{"formula": "MgPb3S3Se", "sg": "R3m", "case": "+1.5% biaxial strain in the (0001) plane", "xc": "HSE06", "E_onset (α = 10 μm⁻¹) [eV]": 2.480, "power reflection coefficient at 589 nm [%]": 37.02, "n(589 nm)": 4.099, "extinction coefficient at 589 nm": 0.187, "n(193 nm)": 1.128, "extinction coefficient at 193 nm": 1.682}
{"formula": "Pb2SnZnSe4", "sg": "#6", "case": "on the lattice of Pb2SnZnS4", "xc": "HSE06", "E_onset (α = 10 μm⁻¹) [eV]": 2.267, "power reflection coefficient at 589 nm [%]": 31.93, "n(589 nm)": 3.578, "extinction coefficient at 589 nm": 0.256, "n(193 nm)": 1.544, "extinction coefficient at 193 nm": 2.107}
{"formula": "LiSeAsS", "sg": "Cm", "case": "+0.5% biaxial strain in the (100) plane", "xc": "r2SCAN", "E_onset (α = 10 μm⁻¹) [eV]": 0.832, "power reflection coefficient at 589 nm [%]": 37.97, "n(589 nm)": 3.043, "extinction coefficient at 589 nm": 1.810, "n(193 nm)": 2.168, "extinction coefficient at 193 nm": 1.463}
{"formula": "copper aluminum sulfide", "sg": "#1", "xc": "r2SCAN", "E_onset (α = 10 μm⁻¹) [eV]": 2.986, "power reflection coefficient at 589 nm [%]": 22.08, "n(589 nm)": 2.771, "extinction coefficient at 589 nm": 0.063, "n(193 nm)": 2.876, "extinction coefficient at 193 nm": 1.295, "lab value": "CuAlS2 (chalcopyrite, I-42d): refractive index = 2.4"}
{"formula": "Ca3PSb", "sg": "#59", "xc": "DD-r2SCANH", "E_onset (α = 10 μm⁻¹) [eV]": 2.348, "power reflection coefficient at 589 nm [%]": 30.54, "n(589 nm)": 3.468, "extinction coefficient at 589 nm": 0.097, "n(193 nm)": 1.375, "extinction coefficient at 193 nm": 1.973}
{"formula": "Mg2SeS", "sg": "Pmc21", "xc": "rSCAN", "E_onset (α = 10 μm⁻¹) [eV]": 4.882, "power reflection coefficient at 589 nm [%]": 13.32, "n(589 nm)": 2.149, "extinction coefficient at 589 nm": 0.000, "n(193 nm)": 2.534, "extinction coefficient at 193 nm": 1.772}
{"formula": "Ag2HgSiS4", "sg": "Pmn21", "case": "-4.5% biaxial strain in the (001) plane, other dimensions held", "xc": "PBEsol", "E_onset (α = 10 μm⁻¹) [eV]": 2.320, "power reflection coefficient at 589 nm [%]": 28.60, "n(589 nm)": 3.255, "extinction coefficient at 589 nm": 0.362, "n(193 nm)": 2.089, "extinction coefficient at 193 nm": 1.888}
{"formula": "AlGaN2", "sg": "P-3m1", "xc": "M05", "E_onset (α = 10 μm⁻¹) [eV]": 6.338, "power reflection coefficient at 589 nm [%]": 15.06, "n(589 nm)": 2.269, "extinction coefficient at 589 nm": 0.000, "n(193 nm)": 2.892, "extinction coefficient at 193 nm": 0.171}